elementary step SiIN(CH₃)₂* + * → SiN(CH₃)₂* + I* on NbSi₂(10-12) with Si termination by RPBE//rev-vdW-DF2 (remark: not checked against measurements) → ΔEr (each adsorbed species calculated separately) -0.79 eV
Ru(0001), with a quarter layer of O in hcp hollows (2×2), reaction aniline → NHPh* + H* (by N-H scission, with the H going to the surface's O), 1.01 nm² cell by r2SCAN+rVV10 (remark: not checked against measurements) → ΔE_rxn (separated reactants → adsorbed products) -1.05 eV
surface reaction WCl₆_ads → WCl₅_ads + Cl_ads on single-crystal W(110) by optB88-vdW//rev-vdW-DF2 (remark: this method puts whole depositions too far uphill) → ΔEr (each adsorbed species calculated separately) -3.73 eV
amorphous SiO₂ with 4.1×10¹⁴ OH/cm², reaction O-H* + AlCl3 → O-AlCl2* + HCl, 1.45 nm² cell by r2SCAN+rVV10 (remark: not checked against measurements; one patch of a glass that a learned potential made; the slab has a lower form) → ΔE_rxn (separated reactants → adsorbed products) -1.21 eV, net reaction energy with reactants and products at infinite separation -0.86 eV, gaseous product desorption energy 0.35 eV
amorphous Al₂O₃ with 7.2×10¹⁴ OH/cm², reaction OH* + Hthd → thd* + H2O (Hthd = 2,2,6,6-tetramethyl-3,5-heptanedione (enol)), 2.22 nm² cell by HSE06-D3(BJ)//r2SCAN+rVV10 (remark: not checked against measurements; one patch of a glass that a learned potential made; the slab has a lower form) → ΔE_rxn (separated reactants → adsorbed products) -1.23 eV, net reaction energy with reactants and products at infinite separation -0.61 eV, gaseous product desorption energy 0.63 eV
surface reaction NH* + O* → OH* + N* on the Al/Rh-terminated RhAl(110) surface by rev-vdW-DF2 (remark: not checked against measurements) → ΔEr (each adsorbed species calculated separately) 1.01 eV
amorphous TiO₂ with 4.1×10¹⁴ OH/cm², reaction HfCpCl3 → Hf(C5H5)Cl2* + Cl* (HfCpCl3 = trichloro(cyclopentadienyl)hafnium), 1.46 nm² cell by optB88-vdW//r2SCAN+rVV10 (remark: not checked against measurements; one patch of a glass that a learned potential made; the product is barely a minimum) → ΔE_rxn (separated reactants → adsorbed products) -1.39 eV
Si(100)-2×1:Cl, with a single Cl on every dimer atom, reaction Cl* + B2H6 → H* + B2H5Cl, 1.18 nm² cell by ωB97M-V//r2SCAN+rVV10 (remark: not checked against measurements) → ΔE_rxn (separated reactants → adsorbed products) 0.03 eV, net reaction energy with reactants and products at infinite separation 0.31 eV, gaseous product desorption energy 0.29 eV
RhH(PF₃)* fragmentation step giving RhH* + PF₃* on an Rh(111) slab by r2SCAN+rVV10//rev-vdW-DF2 (remark: this method puts whole depositions too far uphill; a ligand is bound by another atom than usual; the slab's lower magnetic state isn't used) → ΔEr (each adsorbed species calculated separately) 0.14 eV
surface reaction BHCl₂_ads → BCl₂_ads + H_ads on single-crystal Ir(111) by r2SCAN+rVV10//rev-vdW-DF2 (remark: not checked against measurements) → ΔEr (each adsorbed species calculated separately) -0.72 eV
surface reaction Al(CH₃CH(CH₂)CH₃)3I(ads) → Al(CH₃CH(CH₂)CH₃)3(ads) + I(ads) on Al₃Sc(111) with mixed Al/Sc termination by optB88-vdW//rev-vdW-DF2 (remark: this method puts whole depositions too far uphill; an adsorbate has partly split) → ΔEr (each adsorbed species calculated separately) -0.33 eV
BPSG oxide with atomic ratios B/Si = 3/14 and P/Si = 2/14 (simulation cell Si₂₈B₆P₄O₇₅), reaction P-O + HF → P-F + H-O of one molecule with one P-O bond, lowest found in a search over such bonds by rev-vdW-DF2 on r2SCAN+rVV10 geometries (remark: the same calculation in r2SCAN+rVV10 missed its lab check on reaction energies; the glass is a bond-switching model) → net reaction energy E_rxn (reference: molecule in vacuum and empty glass matrix, negative values favorable) -0.57 eV
clean Mo(110), reaction NMe2* + H* → HNMe2 (ligand's removal by adsorbed hydrogen; following HNMe2 → NMe2* + H*), 1.12 nm² cell by rev-vdW-DF2//r2SCAN+rVV10 (remark: not checked against measurements; its electronic state is in doubt) → surface reaction energy excluding product desorption 0.79 eV, ΔE_des of the gaseous product 1.31 eV
the reaction cyclo[CH2CH2CH2CH2CHCH]* → cyclo[CH2CH2CH2CHCHCH]* + H* on Cu(111) by optB88-vdW//rev-vdW-DF2 (remark: not checked against measurements) → ΔEr (each adsorbed species calculated separately) 0.65 eV
reaction cyclo[CH2CH2CH2CHCH]* → cyclo[CH2CH2CHCHCH]* + H* on Mo/Si-terminated tetragonal MoSi2(110) by optB88-vdW//rev-vdW-DF2 (remark: not checked against measurements) → ΔEr (each adsorbed species calculated separately) 0.21 eV
elementary step *SiN(CH₃)₂ → *N(CH₃)₂ + *Si on the Ni/Si-terminated (111) facet of NiSi by r2SCAN+rVV10//rev-vdW-DF2 (remark: not checked against measurements) → ΔEr (each adsorbed species calculated separately) -0.28 eV
reaction Ta((CH3)3CN)(N(CH3)2)2(NH2)* → Ta((CH3)3CN)(HN(CH3)2)(N(CH3)2)(NH)* on N-terminated ε-TaN(10-11) by rev-vdW-DF2 (remark: this method puts whole depositions too far uphill) → ΔEr (each adsorbed species calculated separately) -0.33 eV
amorphous Si₃N₄ with 4.3 NH₂ and 4.3 NH per 100 Å² of surface, reaction NH2* + nPrCOOH → C4H7O2* + NH3 (nPrCOOH = butanoic acid), 1.16 nm² cell by HSE06-D3(BJ)//r2SCAN+rVV10 (remark: not checked against measurements; its edge-sharing tetrahedra may be unusually reactive; one patch of a glass that a learned potential made; the slab has a lower form) → ΔE_rxn (separated reactants → adsorbed products) -1.00 eV, net reaction energy with reactants and products at infinite separation -0.77 eV, gaseous product desorption energy 0.23 eV
reaction Ru(chd)* → Ru* + chd* on Al-terminated RuAl(100) precovered with 9.3 Al per nm², 1.07 nm² cell, chd: 1,3-cyclohexadiene by RPBE//rev-vdW-DF2 (remark: this method puts whole depositions too far uphill) → ΔEr (each adsorbed species calculated separately) 0.89 eV
bare TiN(100), reaction CF3C2H4SH → C3H4F3S* + H* (by S-H scission, with the H going to the surface's N), 1.16 nm² cell by RPBE//r2SCAN+rVV10 (remark: not checked against measurements) → ΔE_rxn (separated reactants → adsorbed products) 0.21 eV
breakdown of CH₃C already adsorbed on Si-terminated TaSi₂(10-12) into CH₃* and adsorbed C by r2SCAN+rVV10//rev-vdW-DF2 (remark: not checked against measurements; the surface itself rearranges) → ΔEr (each adsorbed species calculated separately) 0.52 eV
SiBrCl* → SiBr* + Cl* on C49 TiSi₂(021) (Si-terminated, a < c < b setting) by RPBE//rev-vdW-DF2 (remark: not checked against measurements) → ΔEr (each adsorbed species calculated separately) -0.58 eV
the reaction CHCHCHCHCHCH* → CHCHCHCHCHC* + H* on Al-terminated γ-TiAl(110) by r2SCAN+rVV10//rev-vdW-DF2 (remark: not checked against measurements; the slab's lower magnetic state isn't used) → ΔEr (each adsorbed species calculated separately) -0.65 eV
dissociation of surface-bound cyclo[CH(SiCl₂)CHCHCHCH] into cyclo[CH(SiCl)CHCHCHCH]* and Cl* on Mo₃Si(110) terminated by Si by optB88-vdW//rev-vdW-DF2 (remark: not checked against measurements) → ΔEr (each adsorbed species calculated separately) 0.39 eV